Calculated properties

At the PBEsol on r2SCAN geometries level, AlMo3 (Pm-3n) shows a formation enthalpy of -0.24 eV/atom.
According to r2SCAN meta-GGA, Ta4N3 (I4/mmm) (vacancy-ordered rock-salt structure) has a formation enthalpy of -1.06 eV/atom.